We ran DFT-HSE06 on Fr2MnH5 in I4mm and found that its calculated bandgap energy is 3.07 eV.
We ran r²SCAN+rVV10 on NaCaInBr6 in P-31c and found that its average Bader charge of Na is 0.88 e, its average Bader charge of Ca is 1.56 e, its average Bader charge of In is 1.55 e and its average Bader charge of Br is -0.67 e.
When Pt6ZnSn in P4/mmm is calculated with DFT-r2SCAN, the electronic DOS at the Fermi energy is 0.74 per eV per atom.
When Mg3Nb2O8 in Cmce is calculated with DFT-r2SCAN, the non-SOC r2SCAN band gap is 4.99 eV.
When NaPtPS4 in I4/mcm is calculated with DFT-HSE06, the calculated bandgap energy is 2.61 eV.
We ran DFT-r2SCAN on Ca4Ir6O19 in I23 and found that its net spin moment is 0.00 μ_B/atom.
When C16H12O5Zn in P2/c is calculated with r²SCAN+rVV10, the EFG tensor eigenvalue Vzz for Zn is -5.71 ×10²¹ V/m², the electric field gradient asymmetry η at the zinc nucleus is 0.53, the abs(CQ) for Zn is 16.8 MHz and the highest Zn NQR frequency is 4.82 MHz.
We ran r²SCAN+U+rVV10 shifted to the HSE06 gap on Rb2VCl4 in I4/mmm and found that its static refractive index n(0) is 1.67, its high-frequency dielectric constant ε∞ is 2.79, its n(589 nm) is 1.69, its long-wavelength birefringence is 0.000, its birefringence at 589 nm is 0.001 and its reciprocal dispersive power is 45.
When BiMgTeO6 in P-31c is calculated with DFT-HSE06, the calculated bandgap energy is 0.00 eV.
When GaH2P3O10·2H2O in P2/c is calculated with r²SCAN+rVV10 shifted to the HSE06 gap, the principal index of refraction at λ = 589 nm with vibration direction 12° from c is 1.54, the refractive index at 589 nm for light polarized at 18° to a is 1.56 and the refractive index at 589 nm for light polarized along b is 1.57.
When Y6Au5Zn in Cmmm is calculated with DFT-r2SCAN, the position of the reflectivity dip is 390 nm and the minimum reflectance of the dip is 32 %.
We ran r²SCAN+rVV10 shifted to the HSE06 gap on DyErSe2Br2 in Pmm2 (remark: 4f levels left out) and found that its direct-transition absorption onset at α = 1 × 10⁴ cm⁻¹ is 3.83 eV, its calculated onset–gap separation (E_onset − E_gap) is 0.68 eV, its direct-transition absorption onset at α = 10 × 10⁴ cm⁻¹ is 3.93 eV, its 589 nm absorption coefficient due to k-conserving transitions is 0.00 per μm and its ideal solar conversion efficiency of a 0.5 micron thick PV cell without phonon-assisted absorption is 0.4 %.
When Tl2OsI2Br4 in C2/m is calculated with r²SCAN+rVV10, the heat of formation is -0.49 eV per atom.
When UZr2F11 in Ibam is calculated with r²SCAN+U, the electron mass parallel to the a-axis is 2.0 mₑ and the electron mass parallel to the b-axis is 2.5 mₑ.
We ran DFT-r2SCAN on VPdPt in Imm2 and found that its N(EF) including spin-orbit coupling is 0.54 per eV per atom.
We ran r²SCAN+rVV10 on C9H14O3 in P-1 and found that its energy above the hull (EAH) is 151 meV per atom, its cohesive energy (E_coh) is 4.57 eV per atom and its theoretical density is 1.35 g/cm³.